potassium nitrite (KNO$_{2}$) (P2$_{1}$/c, no. 14) was studied in r2SCAN, where its incompressibility equals 14 GPa.